borophosphosilicate glass (BPSG) with 3 B and 2 P atoms per 14 Si atoms (Si28B6P4O75 cell), reaction P-O + H2 → P-H + H-O of one molecule with one P-O bond, at one 1.56 Å bond picked for a low transition state, with the attacked P bonded to 4 O, and the leaving O to 1 P and 1 Si at an angle of 152° to the bond, with the molecule beside it, before it reacts; r2SCAN+rVV10 (remark: the glass is a bond-switching model); P–O distance for the scissile bond (attacked to departing atom) 1.55 Å; distance between the attacked P and the attacking H of the molecule 2.93 Å; H–H separation between the attacking and transferring atoms of the molecule 0.75 Å; distance between the leaving O and the transferred H 4.21 Å